DFT results

| crystal | symmetry | theory | cell volume per atom [Å³/atom] |
|---|---|---|---|
| VFe2Rh | F-43m | DFT (r2SCAN) | 12.8 |